Computed values

Q: What does r2SCAN meta-GGA give for EuSnZn (P6$_{3}$/mmc, hexagonal)?
A: The density is 7.11 g/cm³, the energy above competing phases is 7 meV/atom, the cohesive energy is 2.92 eV/atom and the states at Fermi level is 0.37 per eV per atom.

Task: estimate the r2SCAN+U result for AuF$_{6}$Fe (P$\bar{1}$, triclinic).
Answer: density 5.53 g/cm³ and energy above competing phases 80 meV/atom